{"formula": "hydroxylated bixbyite In2O3(111), with 3.4 bridging OH per nm²", "case": "Si atom (in C3H9Si; bonded to 3 C, and to O of the surface) of reacted SiMe3Cl (split into C3H9Si (on O) and Cl (on In)), coverage 0.56 per nm²", "xc": "r²SCAN on r²SCAN+rVV10 geometries", "remark": "other products may be lower", "net Bader charge of the silicon atom in the ground state [e]": 2.92, "q_Bader(Si) with the core hole (hole charge included) [e]": 2.25, "gain in QTAIM electron population of the adsorbate due to the core hole (exaggerates the charge transfer)": 0.27}
{"formula": "4H-CSi", "case": "interstitial Co atom, 4H polytype, charge -1, atom: Si with 4 C at 1.88 to 1.95 Å and 1 Co at 2.22 Å, 2.2 Å from the defect", "xc": "DFT-r2SCAN", "net Bader charge on Si in the ground state [e]": 2.66, "change in Si Bader charge relative to the perfect crystal [e]": -0.07}
{"formula": "clean β-Si3N4(0001) slab", "case": "surface Si atom (bonded to 3 N, and to O of the adsorbate; 0.3 Å below the adsorbate-free surface's top heavy atom) beside intact adsorbed H2O2, adsorption density 0.67 nm⁻²", "xc": "r²SCAN on r²SCAN+rVV10 geometries", "remark": "the surface is metastable, as it has a lower form; at best metastable, as a reacted form is lower", "net Bader charge of the silicon atom in the ground state [e]": 3.06, "q_Bader(Si) with the core hole (hole charge included) [e]": 3.00}
{"formula": "clean NiSi(010) (Pnma setting, b the shortest axis)", "case": "Si atom (bonded to O and 3 C) of intact adsorbed SiMe3(OH), adsorption density 0.89 nm⁻²", "xc": "r²SCAN on r²SCAN+rVV10 geometries", "remark": "the thin slab distorts; the surface is metastable, as it has a lower form", "net Bader charge of the silicon atom in the ground state [e]": 2.88}
{"formula": "bare Si(111), with adatoms and rest atoms (2×2)", "case": "surface Si atom (bonded to 3 Si, and to O of the adsorbate; 1.1 Å below the adsorbate-free surface's top heavy atom) beside reacted MoO2Cl2 (split into ClMoO2 (on Si) and Cl (on Si)), coverage 0.65 per nm²", "xc": "r²SCAN on r²SCAN+rVV10 geometries", "remark": "the real surface's full reconstruction is left out; other products may be lower; less sure, as electrons probably drifted into a level that the hole pulls down", "q_Bader(Si) with the core hole (hole charge included) [e]": -0.21}
{"formula": "cubic BN", "case": "pair made of a Be atom occupying a B lattice site and a Si atom occupying a B lattice site, charge 0, atom: Si with 4 N at 1.65 to 1.69 Å, part of the defect", "xc": "DFT-r2SCAN", "net Bader charge on Si in the ground state [e]": 3.08}
{"formula": "bare monoclinic HfO2(-111)", "case": "Si atom (in CH3Cl2Si; bonded to C and 2 Cl, and to O of the surface) of reacted SiMeCl3 (split into CH3Cl2Si (on Hf and O) and Cl (on Hf)), coverage 0.76 per nm²", "xc": "r²SCAN on r²SCAN+rVV10 geometries", "remark": "other products may be lower", "net Bader charge of the silicon atom in the ground state [e]": 2.92, "q_Bader(Si) with the core hole (hole charge included) [e]": 2.41, "gain in QTAIM electron population of the adsorbate due to the core hole (exaggerates the charge transfer)": 0.31}
{"formula": "Si0.5Ge0.5(100)-(2×1), with one H on each dimer atom", "case": "Si atom (in SiH3; bonded to 3 H, and to Si of the surface) of the adsorbed product of the step Si-H* + SiH3(NiPr2) → Si-SiH3* + HNiPr2, coverage 0.82 per nm²", "xc": "r²SCAN on r²SCAN+rVV10 geometries", "remark": "one random arrangement of the alloy; the product may have lower forms", "net Bader charge of the silicon atom in the ground state [e]": 1.94, "q_Bader(Si) with the core hole (hole charge included) [e]": 0.86, "gain in QTAIM electron population of the adsorbate due to the core hole (exaggerates the charge transfer)": 0.87}
{"formula": "distorted, bare (100) slab of cubic TaN", "case": "Si atom (bonded to 3 H and Si) of intact adsorbed Si2H6, adsorption density 0.65 nm⁻²", "xc": "r²SCAN on r²SCAN+rVV10 geometries", "remark": "the thin slab distorts; the surface is metastable, as it has a lower form; at best metastable, as a reacted form is lower", "net Bader charge of the silicon atom in the ground state [e]": 1.96, "q_Bader(Si) with the core hole (hole charge included) [e]": 0.72, "gain in QTAIM electron population of the adsorbate due to the core hole (exaggerates the charge transfer)": 0.71}
{"formula": "bare W(110)", "case": "Si atom (bonded to 4 W of the surface) of reacted SiI4 (split into Si (on W) and 4 × I (on W)), coverage 0.88 per nm²", "xc": "r²SCAN on r²SCAN+rVV10 geometries", "remark": "other products may be lower", "net Bader charge of the silicon atom in the ground state [e]": -0.24, "q_Bader(Si) with the core hole (hole charge included) [e]": -0.80, "gain in QTAIM electron population of the adsorbate due to the core hole (exaggerates the charge transfer)": 1.54}
{"formula": "bare, unpassivated (001) surface of the C54 polymorph of TiSi2", "case": "surface Si atom (bonded to 2 Si and 4 Ti, and to P of the adsorbate; 0.1 Å below the adsorbate-free surface's top heavy atom; one of 2 alike) beside reacted PCl3 (split into P (on Si and Ti) and 3 × Cl (on Ti)), adsorption density 0.64 nm⁻²", "xc": "r²SCAN on r²SCAN+rVV10 geometries", "remark": "the thin slab distorts; the surface is metastable, as it has a lower form; other products may be lower", "net Bader charge of the silicon atom in the ground state [e]": 0.05, "q_Bader(Si) with the core hole (hole charge included) [e]": -0.92}
{"formula": "adsorbate-free Ta (110) facet", "case": "Si atom (in H3NSi3; bonded to H and N, and to 2 Ta of the surface) of reacted trisilylamine (split into H3NSi3 (on Ta) and 6 × H (on Ta)), adsorption density 0.81 nm⁻²", "xc": "r²SCAN on r²SCAN+rVV10 geometries", "remark": "other products may be lower", "net Bader charge of the silicon atom in the ground state [e]": 0.90, "q_Bader(Si) with the core hole (hole charge included) [e]": 0.36, "gain in QTAIM electron population of the adsorbate due to the core hole (exaggerates the charge transfer)": 1.11}
{"formula": "clean GaAs(110) surface", "case": "Si atom (bonded to 4 O) of intact adsorbed Si(OEt)4, adsorption density 0.74 nm⁻²", "xc": "r²SCAN on r²SCAN+rVV10 geometries", "net Bader charge of the silicon atom in the ground state [e]": 3.20, "q_Bader(Si) with the core hole (hole charge included) [e]": 3.38, "gain in QTAIM electron population of the adsorbate due to the core hole (exaggerates the charge transfer)": 0.19}
{"formula": "F-terminated amorphous SiO2 (4.1 F nm⁻²)", "case": "surface Si atom (bonded to F and 3 O, and to N of the adsorbate; 1.4 Å below the adsorbate-free surface's top heavy atom) beside intact adsorbed NH3, adsorption density 0.69 nm⁻²", "xc": "r²SCAN on r²SCAN+rVV10 geometries", "remark": "one small patch, and a learned potential made the glass; the surface is metastable, as it has a lower form", "net Bader charge of the silicon atom in the ground state [e]": 3.25, "q_Bader(Si) with the core hole (hole charge included) [e]": 3.45}